crystal & space group & case & method & remark & result \\
\hline
rhombohedral LiNbO3 & R3c, no. 161 & (11-20)-oriented surface, slab thickness = 10.4 Å & LDA & doubtful: it includes the strain energy of another functional's geometry & E_surf 1.36 J/m² \\
intermetallic NiCu & - & thin (11-20)-oriented layer, ~7 Å thick ({110} of the parent cubic lattice), outermost Cu replaced by Ag & LDA & - & D(E) averaged from about 0.2 eV below to about 0.2 eV above EF 1.098 states/eV per atom; spin polarization near EF -52.64 %; largest local spin magnetic moment μ_spin 0.472 Bohr magnetons \\
magnesium cadmium zinc oxide MgCd4ZnO6 & Cm, no. 8 & - & revPBE & - & calculated energy band gap 0.00 eV \\
As1 Ba1 F1 Zn1 & P4/nmm, no. 129 & (100)-oriented surface, slab thickness = 6.3 Å & PBEsol & - & E_surf 0.68 J/m² \\